Simulation summary

According to r2SCAN+rVV10, the Sr-Cu compound Sr2Cu [Pnma] has an ωp of 1.81 eV, a r.m.s. Fermi speed of 2.91 ×10⁵ m/s, a resistivity–mean free path product (ρλ) of 48.3 ×10⁻¹⁶ Ω m², an ωp,min of 1.55 eV, an ωp,max of 2.23 eV and a ρλ along the most favorable axis of 34.2 ×10⁻¹⁶ Ω m².

According to r²SCAN, the strontium gold phosphide Sr8Au2P [P-1] has an ωp of 1.43 eV, a r.m.s. Fermi speed of 2.53 ×10⁵ m/s, a resistivity–mean free path product (ρλ) of 65.4 ×10⁻¹⁶ Ω m², an ωp,min of 0.96 eV, an ωp,max of 1.80 eV and a ρλ along the most favorable axis of 44.5 ×10⁻¹⁶ Ω m².

According to r²SCAN, the Ba-Cu compound BaCu [Pnma] has an ωp of 2.07 eV, a r.m.s. Fermi speed of 3.79 ×10⁵ m/s, a resistivity–mean free path product (ρλ) of 49.3 ×10⁻¹⁶ Ω m², an ωp,min of 1.90 eV, an ωp,max of 2.38 eV and a ρλ along the most favorable axis of 43.2 ×10⁻¹⁶ Ω m².

According to r2SCAN+rVV10, the yttrium scandium carbide YScC [P3m1] has an ωp of 1.42 eV, a r.m.s. Fermi speed of 1.76 ×10⁵ m/s, a resistivity–mean free path product (ρλ) of 45.2 ×10⁻¹⁶ Ω m², an ωp,min of 0.97 eV, an ωp,max of 1.60 eV and a ρλ along the most favorable axis of 35.7 ×10⁻¹⁶ Ω m².

At the r²SCAN level, Hf2Bi [I4/mmm] shows an ωp of 3.18 eV, a r.m.s. Fermi speed of 3.86 ×10⁵ m/s, a resistivity–mean free path product (ρλ) of 20.8 ×10⁻¹⁶ Ω m², an ωp,min of 2.91 eV, an ωp,max of 3.66 eV and a ρλ along the most favorable axis of 17.0 ×10⁻¹⁶ Ω m².

According to r²SCAN, the yttrium aluminum germanide Y3Al2Ge2 [Immm] has an ωp of 2.46 eV, a r.m.s. Fermi speed of 3.64 ×10⁵ m/s, a resistivity–mean free path product (ρλ) of 35.0 ×10⁻¹⁶ Ω m², an ωp,min of 1.25 eV, an ωp,max of 3.56 eV and a ρλ along the most favorable axis of 17.9 ×10⁻¹⁶ Ω m².

At the r²SCAN level, Sr4IrGe [C2/c] shows an ωp of 1.37 eV, a r.m.s. Fermi speed of 2.90 ×10⁵ m/s, a resistivity–mean free path product (ρλ) of 85.8 ×10⁻¹⁶ Ω m², an ωp,min of 0.81 eV, an ωp,max of 1.91 eV and a ρλ along the most favorable axis of 51.9 ×10⁻¹⁶ Ω m².

According to r2SCAN+rVV10, Ba2AgSi [R3m] has an ωp of 0.76 eV, a r.m.s. Fermi speed of 2.19 ×10⁵ m/s, a resistivity–mean free path product (ρλ) of 212 ×10⁻¹⁶ Ω m², an ωp,min of 0.31 eV, an ωp,max of 0.91 eV and a ρλ along the most favorable axis of 153 ×10⁻¹⁶ Ω m².

At the r2SCAN+rVV10 level, the barium palladium arsenide Ba6PdAs2 [C2/m] shows an ωp of 0.71 eV, a r.m.s. Fermi speed of 1.88 ×10⁵ m/s, a resistivity–mean free path product (ρλ) of 201 ×10⁻¹⁶ Ω m², an ωp,min of 0.34 eV, an ωp,max of 0.85 eV and a ρλ along the most favorable axis of 132 ×10⁻¹⁶ Ω m².

At the r²SCAN level, Ca3Al [Pnma] shows an ωp of 1.07 eV, a r.m.s. Fermi speed of 2.30 ×10⁵ m/s, a resistivity–mean free path product (ρλ) of 106 ×10⁻¹⁶ Ω m², an ωp,min of 0.68 eV, an ωp,max of 1.44 eV and a ρλ along the most favorable axis of 67.4 ×10⁻¹⁶ Ω m².

According to r²SCAN, the Ba-Zn-Ga compound Ba4Zn3Ga2 [C2/m] has an ωp of 2.29 eV, a r.m.s. Fermi speed of 3.35 ×10⁵ m/s, a resistivity–mean free path product (ρλ) of 34.5 ×10⁻¹⁶ Ω m², an ωp,min of 1.26 eV, an ωp,max of 3.34 eV and a ρλ along the most favorable axis of 18.3 ×10⁻¹⁶ Ω m².

According to r2SCAN+rVV10, La6SiP4 [Cmcm] has an ωp of 1.80 eV, a r.m.s. Fermi speed of 3.37 ×10⁵ m/s, a resistivity–mean free path product (ρλ) of 56.3 ×10⁻¹⁶ Ω m², an ωp,min of 0.34 eV, an ωp,max of 2.30 eV and a ρλ along the most favorable axis of 33.2 ×10⁻¹⁶ Ω m².

According to r2SCAN+rVV10, Ba4As2Cl [R-3m] has an ωp of 0.36 eV, a r.m.s. Fermi speed of 1.45 ×10⁵ m/s, a resistivity–mean free path product (ρλ) of 656 ×10⁻¹⁶ Ω m², an ωp,min of 0.11 eV, an ωp,max of 0.43 eV and a ρλ along the most favorable axis of 467 ×10⁻¹⁶ Ω m².

At the r²SCAN level, the Li-Sr compound LiSr8 [I4/mmm] shows an ωp of 1.64 eV, a r.m.s. Fermi speed of 2.62 ×10⁵ m/s, a resistivity–mean free path product (ρλ) of 54.0 ×10⁻¹⁶ Ω m², an ωp,min of 1.45 eV, an ωp,max of 1.72 eV and a ρλ along the most favorable axis of 50.1 ×10⁻¹⁶ Ω m².

According to r²SCAN, η-Zr4Pd2O has an ωp of 1.49 eV, a r.m.s. Fermi speed of 1.61 ×10⁵ m/s and a resistivity–mean free path product (ρλ) of 38.5 ×10⁻¹⁶ Ω m².

At the r2SCAN+rVV10 level, the lithium aluminum bromide LiAl2Br8 [C2/m] shows an ωp of 1.36 eV, a r.m.s. Fermi speed of 2.77 ×10⁵ m/s, a resistivity–mean free path product (ρλ) of 81.0 ×10⁻¹⁶ Ω m², an ωp,min of 0.09 eV, an ωp,max of 2.34 eV and a ρλ along the most favorable axis of 27.4 ×10⁻¹⁶ Ω m².

At the r²SCAN level, the Ba-Sr-Ag compound Ba3Sr2Ag [Immm] shows an ωp of 1.62 eV, a r.m.s. Fermi speed of 2.20 ×10⁵ m/s, a resistivity–mean free path product (ρλ) of 49.0 ×10⁻¹⁶ Ω m², an ωp,min of 1.60 eV, an ωp,max of 1.65 eV and a ρλ along the most favorable axis of 44.8 ×10⁻¹⁶ Ω m².

According to r²SCAN, the iron palladium oxide Fe2PdO [Cm] has an ωp of 1.76 eV, a r.m.s. Fermi speed of 1.96 ×10⁵ m/s, a resistivity–mean free path product (ρλ) of 34.6 ×10⁻¹⁶ Ω m², an ωp,min of 0.63 eV, an ωp,max of 2.83 eV and a ρλ along the most favorable axis of 14.1 ×10⁻¹⁶ Ω m².

At the r²SCAN level, the Sr-Mg compound Sr6Mg23 [Fm-3m] shows an ωp of 2.43 eV, a r.m.s. Fermi speed of 3.36 ×10⁵ m/s, a resistivity–mean free path product (ρλ) of 31.2 ×10⁻¹⁶ Ω m² and a transport spin polarization Pt of -4 %.

At the r2SCAN+rVV10 level, the Sr-Pd-Zn compound Sr8PdZn2 [C2/m] shows an ωp of 1.35 eV, a r.m.s. Fermi speed of 1.99 ×10⁵ m/s, a resistivity–mean free path product (ρλ) of 58.2 ×10⁻¹⁶ Ω m², an ωp,min of 1.25 eV, an ωp,max of 1.47 eV and a ρλ along the most favorable axis of 51.1 ×10⁻¹⁶ Ω m².

According to r²SCAN, the barium palladium phosphide Ba8PdP2 [C2/m] has an ωp of 0.85 eV, a r.m.s. Fermi speed of 1.93 ×10⁵ m/s, a resistivity–mean free path product (ρλ) of 138 ×10⁻¹⁶ Ω m², an ωp,min of 0.59 eV, an ωp,max of 1.09 eV and a ρλ along the most favorable axis of 86.2 ×10⁻¹⁶ Ω m².

At the r2SCAN+rVV10 level, the La-Co-Bi compound La3CoBi [Cmmm] shows an ωp of 2.10 eV, a r.m.s. Fermi speed of 2.54 ×10⁵ m/s, a resistivity–mean free path product (ρλ) of 31.4 ×10⁻¹⁶ Ω m², an ωp,min of 1.36 eV, an ωp,max of 2.74 eV and a ρλ along the most favorable axis of 21.0 ×10⁻¹⁶ Ω m².

According to r2SCAN+rVV10, the Ba-Mg-Ir compound Ba2MgIr [R3m] has an ωp of 1.10 eV, a r.m.s. Fermi speed of 1.95 ×10⁵ m/s, a resistivity–mean free path product (ρλ) of 92.6 ×10⁻¹⁶ Ω m², an ωp,min of 0.27 eV, an ωp,max of 1.33 eV and a ρλ along the most favorable axis of 63.6 ×10⁻¹⁶ Ω m².

At the r²SCAN level, the Sr-Ga compound Sr2Ga [C2/m] shows an ωp of 1.84 eV, a r.m.s. Fermi speed of 3.19 ×10⁵ m/s, a resistivity–mean free path product (ρλ) of 50.3 ×10⁻¹⁶ Ω m², an ωp,min of 1.42 eV, an ωp,max of 2.12 eV and a ρλ along the most favorable axis of 38.9 ×10⁻¹⁶ Ω m².